We ran HSE06 ΔSCF on r²SCAN+rVV10 geometries on a Br atom (bonded to In of the surface; accepting an H bond from O) of reacted HBr (split into Br (on In) and H (on O)) on hydroxylated cubic bixbyite In2O3(111) (3.4 bridging OH/nm²) (coverage 0.56 × 10¹⁴ cm⁻²) (remark: its lab check passed, but had no case like this; other products may be lower) and found that its Br 3d5/2 binding energy (referenced to the vacuum level of the adsorbate-free surface, calibrated to one measured line) is 73.00 eV.
We ran HSE06 ΔSCF on an added Br atom (bonded to 1 Si at 2.22 Å; 0.8 Å into the amorphous SiO2 from the interface) at a Si dangling bond (backed by three Si, a model of the Pb1 centre) with added Br (charge 0; at the interface) in a stack of SiO2 on (001) silicon (remark: atoms' shifts narrowly missed their lab check; one small model of the interface) and found that its Si-VBM-referenced Br 3d5/2 binding energy Eb with single-line calibration to experiment is 68.58 eV.